Calculated properties

Q: What does LAK on r2SCAN geometries give for a Ga atom (bonded to 4 O; 3.52 Å from the defect) at an O vacancy holding two H (charge +2; as one H on metal and a hydroxyl; the missing O was bonded to 1 In and 3 Zn; nearest metals Zn at 1.9 Å, Zn at 2.0 Å, Zn at 2.4 Å, In at 2.6 Å and Ga at 3.1 Å) in amorphous In-Ga-Zn oxide (In:Ga:Zn = 1:1:4) (remark: such values missed their lab check; a learned potential made the glass)?
A: The gallium-71 quadrupolar coupling C_Q is 15.5 MHz.

Q: What does HSE06 give for Ni_Si in 4H-SiC (4H polytype, charge +1, spin 1/2, on the hexagonal site of Si, about Cs symmetry, nucleus: Si with 4 C at 1.87 to 1.90 Å, 3.13 Å from the atom with the most spin) (remark: the isotropic part lacks core polarization)?
A: The ²⁹Si HFC Axx (principal value of smallest magnitude) is -13.1 MHz, the intermediate-magnitude principal value of the ²⁹Si hyperfine tensor is -13.4 MHz and the largest-magnitude principal component of A(²⁹Si) is -19.0 MHz.

Q: What does r2SCAN+rVV10//rev-vdW-DF2 give for RuH(PF3) adsorbed on Ru/Si-terminated CsCl-type RuSi(110) (remark: the same calculation in rev-vdW-DF2 missed its lab check)?
A: The formation energy w.r.t. Ru(s) + HF(g) + PH3(g) + H2(g) is -2.38 eV.

Task: estimate the r²SCAN result for a Si dangling bond (backed by two Si and one Ge) with added H near the interface of HfO2/SiO2 on Si0.5Ge0.5(001) strained to Si (0.6 Å into the Si0.5Ge0.5 from interface 4, the lower (001) face of Si0.5Ge0.5 against SiO2) (remark: one site in one model; a lower structure may be missing; the same calculation in HSE06 missed its lab check).
Answer: passivation energy ΔE_pass w.r.t. molecular H2 at EF − E_VBM = Eg/2 in Si0.5Ge0.5 (< 0 if exothermic) -0.86 eV